Within detailed balance with unit sticking on r²SCAN+rVV10//rev-vdW-DF2, Ir(EtCp)(chd) adsorbed on Ir(211) (chd: 1,3-cyclohexadiene) (remark: the same calculation in rev-vdW-DF2 missed its lab check on binding energies) is found to have a log10 of the desorption rate constant in s⁻¹ (200 °C) of -41.5, a log10 of the desorption rate constant in s⁻¹ (300 °C) of -30.9 and a log10 of the desorption rate constant in s⁻¹ (400 °C) of -23.4. Within r²SCAN+rVV10 + SOC, In atom adsorbed on the surface of a freestanding 1T-HfS₂ monolayer (remark: a shallow level, mostly set by the cell's size; depends on the cell's size; such values missed their lab check) is found to have a transition level above valence band (+1/0) of 1.33 eV, a transition level below conduction band (+1/0) of 0.24 eV and a transition level relative to the vacuum level (+1/0) of -5.31 eV. Within binary-encounter-Bethe (BEB) theory on Hartree-Fock orbitals with an ωB97M-V threshold, gaseous Ta(NtBu)(NEt2)2 (name: (tert-butylimido)bis(diethylamido)tantalum) (remark: not checked against measurements; Hartree-Fock's electronic state may differ from DFT's) is found to have a total electron-impact ionization cross section at 8 eV of 0.399 Å², a total electron-impact ionization cross section at 10 eV of 1.11 Å², a total electron-impact ionization cross section at 12 eV of 2.50 Å², a total electron-impact ionization cross section at 15 eV of 5.99 Å², a total electron-impact ionization cross section at 20 eV of 15.1 Å² and a total electron-impact ionization cross section at 30 eV of 28.8 Å². H₃PO₄-assisted hydrolysis of the Si–N bond in the silicon nitride cluster model Si(OH)₃-NH₂ in aqueous solution (with 3 extra explicit water molecules and 1 M etchant, via an associative route) was studied in ωB97M-V/SMD//B3LYP-D4 (remark: this method missed its lab check), where its electronic energy of the product complex relative to the separated reactants equals -135.2 kJ/mol. a freestanding (110)-oriented HfO₂ thin film 8 cation layers thick, cut from the ferroelectric orthorhombic Pca2_1 phase (polarization along c, fluorine substituted for oxygen 2:1 on both surfaces, 2 O replaced per surface per 36 Å² cell) was studied in r²SCAN+rVV10 (remark: not checked against measurements), where its mean bond length in cation layer 1 (counted from the surface, mean of both faces) equals 2.045 Å, its mean bond length in cation layer 2 (counted from the surface, mean of both faces) equals 2.111 Å, its mean bond length in cation layer 3 (counted from the surface, mean of both faces) equals 2.125 Å and its mean bond length in cation layer 4 (counted from the surface, mean of both faces) equals 2.126 Å. Within HSE06 on r²SCAN+rVV10 geometries, the P21/c monoclinic phase of ZrO₂ with C dopants occupying 12.5% of cation sites (cell and ions relaxed to zero stress, single Zr₂₈C₄O₆₄ SQS cell) (remark: not checked against measurements) is found to have a calculated band gap (counting any defect levels) of 4.21 eV. thermal atomic layer deposition of Co on Co(0001) using Co(CO)₃(NO), NH₃ and H₂, pulsed in that order (doses: 10 Pa for 2 s then 100 Pa for 10 s then 100 Pa for 10 s, with 5 s purges) was studied in a mean-field microkinetic model on rev-vdW-DF2 (worse than guessing on published processes) (remark: this model missed its lab check; may miss an oxide, with no Hubbard U; the model has no sink for the precursor's carbon, so any that stays limits growth; self-limited growth), where its net Co growth per cycle (200 °C) equals 0.47 atoms/nm². Within DFT-PBEsol, charge-compensated In-doped tetragonal Hf₀.₅Zr₀.₅O₂ (P42/nmc) with In on 12.5% of cation sites and vacancies on 3.12% of O sites (cell and ions relaxed to zero stress, single Hf₁₄Zr₁₄In₄O₆₂ SQS cell) (remark: the same calculation in r2SCAN+rVV10 missed its lab check; the cell is held, and may deform if free; linear only in small fields; functionals disagree widely) is found to have a mean static permittivity (at fixed strain) of 60.2, a lowest principal static permittivity (at fixed strain) of 21.6, a middle principal static permittivity (at fixed strain) of 70.8 and a highest principal static permittivity (at fixed strain) of 88.4. Al on Ge's site next to interstitial O in diamond-cubic Ge (space group Fd-3m) (at the measured lattice, charge -1) was studied in DFT (r2SCAN), where its Bader charge of Ge (one atom 4.4 Å from the defect's centre) equals -0.01 e and its Bader charge of Ge (mean over 2 atoms 4.5 Å from the defect's centre) equals -0.01 e. Within transition-state theory on optB88-vdW//r²SCAN+rVV10 (no better than guessing on published processes), the initial uptake of MoCl5 after the inhibitor (dimethylamino)trimethylsilane (100 Pa; a full layer wherever it stays) on bare NiSi(010), in the setting Pnma, whose b is the shortest axis versus amorphous SiO2 with 4.1 OH per nm² (P_prec = 10 Pa) (remark: r2SCAN+rVV10 missed its lab check on sticking probabilities; first steps on ideal surfaces, not a film's selectivity; one patch of a glass that a learned potential made; the slab has a lower form; this approach missed its lab check on selectivity; uptake on NiSi(010) may be too high) is found to have a log10 of the uptake rate on NiSi(010) over that on SiO2 (250 °C) of 13.7. Within r²SCAN-D4/SMD//B3LYP-D4, the wet-etch step in which HCl in water breaks the Al-Sb bond of the AlSb cluster model Al(OH)₂(H₂O)-SbH₂ (pathway with the new ligand coordinating to the metal first, 3 additional explicit waters, preformed etchant complex at 1 mol/L) (remark: this method missed its lab check; the change with temperature is unreliable; the metal has fewer neighbors than in many solids, so may react far more easily than its film; the metal may hold too few waters; ωB97M-V's barriers on metals are below measured ones) is found to have a log10 of the Eyring rate per bond in s⁻¹ (80 °C, 1 mol/L of preassociated etchant) of 8.0. Within HSE06 on r²SCAN geometries, a Ga atom (neighbours O at 1.80, 1.84 and 1.93 Å; H at 1.65 Å; nearest metal Zn at 3.05 Å; 1.65 Å from the defect) at an O vacancy holding one H (charge +1; as H on metal; the missing O was bonded to 1 In, 1 Ga and 2 Zn; nearest metals Ga at 1.9 Å, Zn at 2.1 Å, Zn at 2.5 Å, In at 2.6 Å and Ga at 3.5 Å) in a-InGaZnO₄ obtained at a quenching rate of 3 K ps⁻¹ (remark: such values missed their lab check; a learned potential made the glass) is found to have a quadrupole coupling C_Q of ⁷¹Ga of -16.9 MHz and a field-gradient asymmetry η of 0.16. Within DFT (r2SCAN), a Ga atom (bonded to 4 O; 2.59 Å from the defect) at an O vacancy (charge 0; the missing O was bonded to 3 Ga; nearest metals Ga at 1.1 Å, Ga at 1.7 Å, Ga at 2.6 Å, Ga at 3.1 Å and Ga at 3.5 Å) in amorphous-phase Ga₂O₃ (remark: not checked against measurements; a learned potential made the glass; with the core hole its sign may differ) is found to have an initial-state Ga 1s binding-energy shift (relative to its element's mean in the defect-free film) of 0.65 eV and an initial-state Ga 1s binding-energy shift (relative to the same atom without the defect) of 0.46 eV. rutile-structured TiO₂ with Ti-site Te substitution (1 in 16 f.u.) (stress-free, space group Fmm2, the ideal rutile cell's axes a ≤ b) was studied in r²SCAN+rVV10 (remark: not checked against measurements; its symmetry isn't settled), where its lattice constant a equals 4.602 Å, its lattice constant b equals 4.602 Å, its lattice constant c equals 2.981 Å, its volume per formula unit equals 31.57 Å³ and its largest deviation of a cell angle from 90° equals 0.1 degrees. SiH2(NHtBu)2 adsorbed on α-cristobalite SiO2(101) with 4.9 Si-CH3 per nm² (non-dissociative adsorption, θ = 0.61 nm⁻²) was studied in ωB97M-V//r²SCAN+rVV10 (remark: not checked against measurements), where its adsorption energy (negative if bound) equals -0.61 eV. Within ωB97M-V//ωB97X-D3(BJ), loss of neutral CO from Co(CO)(NO)⁻ to form Co(NO)⁻ in the gas phase (remark: not checked against measurements; unsure, as CCSD(T) disagrees; spin-contaminated) is found to have a dissociation energy at 0 K of 1.81 eV.